We ran r2SCAN on SrPtGa2 (Cmcm) and found that its reflectance at 450 nm is 41 %, its reflectance at 550 nm is 58 %, its reflectance at 633 nm is 61 % and its reflectance at 650 nm is 60 %.
We ran r2SCAN on Ca$_2$NiPt$_4$Ge$_3$ (P$\bar{4}$m2, tetragonal) and found that its reflectance at 450 nm is 47 %, its reflectance at 550 nm is 53 %, its reflectance at 633 nm is 61 % and its reflectance at 650 nm is 62 %.